hexagonal MgFe6In6 [P6/mmm, No. 191] was studied in PBE, where its net spin moment equals 0.98 μB per atom.

Within TPSS, tetragonal Pb2TiVO6 [P4/mmm, No. 123] is found to have a net spin moment of 0.10 μB per atom.

tetragonal MgMn3Se4 [P-4m2, No. 115] was studied in r2SCAN, where its net spin moment equals 0.00 μB per atom.

Within PBEsol, hexagonal HfMn6Ga6 [P6/mmm, No. 191] is found to have a net spin moment of 0.59 μB per atom.

Within BLYP, NiWO4 [P2/c] (+3% uniaxial strain along [100], other dimensions held) (remark: not the ground state) is found to have a net spin moment of 0.33 μB per atom.

Within LDA, double perovskite Ba2MnMoO6 is found to have a net spin moment of 0.45 μB per atom.

Within PBE, Mn2GaAl2Ge [P4mm] (+0.8% biaxial strain in the (001) plane) is found to have a net spin moment of 0.64 μB per atom.

CdCl2-type NiCl2 [R-3m] (+1% biaxial strain in the (0001) plane) was studied in rev-vdW-DF2, where its net spin moment equals 0.67 μB per atom.